Computed values

Q: What does PBEsol+D3(BJ) give for CaTlO6Br [P312] (remark: doubtful: it includes the strain energy of another functional's geometry)?
A: The formation energy is -0.8 eV per atom.

Task: estimate the PET-OMat-S (machine-learned potential) result for KO₄Rb₂Tc [I-4] (5 GPa).
Answer: average volume per atom 18 Å^3/atom

Task: estimate the r2SCAN+D3(BJ)-ATM result for ScTaO4 [I41/a].
Answer: harmonic average of the effective mass of holes over crystal directions 1.742 mₑ

Q: What does MACE-MPA-0+D3(BJ) (machine-learned potential) give for monoclinic Cu₂S₃Sn (uniaxial [001] strain of +0.5%)?
A: The lowest optical-branch frequency at the BZ center (negative for an imaginary mode) is 54.48 cm^-1.

Task: estimate the WC result for CoPdZr₄ [P4/mmm].
Answer: net magnetic moment μ 0.1 μB per atom

Task: estimate the TPSS result for MoNbW₄ [C2/m] (uniaxial [010] strain of +1.5%).
Answer: electronic density of states near the Fermi level (within about 0.2 eV) 0.400 states/eV per atom

Task: estimate the HSE06 hybrid DFT result for GeSiW₂ [P2/m] (in the unit cell of Ti₂SiGe) (remark: doubtful: a control may not isolate what it is meant to, or may not be quite as described).
Answer: electronic density of states near the Fermi level (within about 0.2 eV) 0.661 states/eV per atom and average Fermi velocity 5.339 10⁵ m/s

Task: estimate the DFT (PBEsol) result for zincblende MgSe.
Answer: theoretical band gap E_g 2.5 eV
When it is measured, the band gap is 4.05 eV (zinc blende, 300 K).

Q: What does DFT (PBEsol) give for AlIrRhTi [I-4m2] (remark: without LO-TO splitting)?
A: The highest phonon wavenumber at q = 0 (without LO–TO splitting) is 336 cm^-1.

Task: estimate the PET-OMat-S (machine-learned potential) result for B1 FLi (-1.6% (110) biaxial strain).
Answer: strain energy E_s 1.858 meV/atom and average of the two in-plane principal stresses (tension taken as positive) -2.312 GPa

Q: What does PBEsol+D3(BJ) give for As₂CdK₂Mg [P-4m2]?
A: The formation energy is -0.6 eV per atom.

Task: estimate the r2SCAN meta-GGA result for Mg3Hf5Zr [Cm].
Answer: incompressibility 80 GPa

Task: estimate the PET-OMat-S (machine-learned potential) result for AsBInP [Pmm2].
Answer: average volume per atom 19 Å^3/atom

Task: estimate the DFT (PBEsol) result for AgF₆PtRb [P312].
Answer: formation energy -1.7 eV per atom

Task: estimate the SOGGA result for MoPtW₂ [P4/mmm].
Answer: lowest optical-branch frequency at the BZ center (negative for an imaginary mode) 132.0 cm^-1

Q: What does HSE06 hybrid DFT give for TiVSi2C4 [Pm]?
A: The electronic density of states near the Fermi level (within about 0.4 eV) is 0.260 states/eV per atom, the highest phonon frequency at q = 0 for the cell used in the calculation is 800.3 cm^-1 and the ΔE_mix vs. Pmm2 TiSi₃C₄ and Pmm2 TiV₃C₄ is 94.19 meV/atom.

Task: estimate the HSE06 hybrid DFT result for Ca3Sc2O6 [I4/mmm].
Answer: average volume per atom 14 Å^3/atom

Q: What does r2SCAN meta-GGA give for Zn2GeO4 [I-42m]?
A: The theoretical density is 4.850 g/cm^3, the average nearest-neighbor distance is 1.817 angstrom, the a-axis lattice constant is 4.744 angstrom, the unit-cell edge length c is 8.137 angstrom and the Ge-site bond length averaged over the 4 nearest neighbours is 1.756 angstrom.
In experiments on Zn2GeO4 (R-3), the density is 4.823 g/cm³.

Q: What does r2SCAN meta-GGA give for AlO₄ScZn [R3m]?
A: The formation energy is -3.0 eV per atom.

Task: estimate the r2SCAN meta-GGA result for tetragonal PtS (+2.25% shear deformation between [110] and [001]) (remark: without LO-TO splitting).
Answer: highest phonon wavenumber at q = 0 (without LO–TO splitting) 472 cm^-1

Q: What does r2SCAN meta-GGA give for Al₂As₂Bi₃In₃ [Imm2]?
A: The theoretical density is 6.145 g/cm^3, the average nearest-neighbor distance is 2.696 angstrom, the a-axis lattice constant is 4.460 angstrom, the b lattice parameter is 4.490 angstrom, the unit-cell edge length c is 31.71 angstrom and the Bi-site bond length averaged over the 4 nearest neighbours is 2.805 angstrom.

Q: What does r2SCAN+rVV10 give for K2GeMoN4 [I-4]?
A: The theoretical band gap E_g is 2.3 eV.

Q: What does SevenNet-0 (machine-learned potential) give for KO₆SrTi₂ [P4/mmm]?
A: The elastic tensor component C44 is 70.54 GPa, the Poisson's ratio from the Hill-averaged bulk and shear moduli is 0.293, the longitudinal sound speed in the polycrystalline material is 7.841 km/s, the transverse elastic wave velocity in the polycrystal is 4.245 km/s and the elastic-constant Debye temperature T_D is 610.2 K.

Q: What does r2SCAN meta-GGA give for AlCd₂CuSe₄ [I-42m]?
A: The electron effective mass m* is 0.12 mₑ.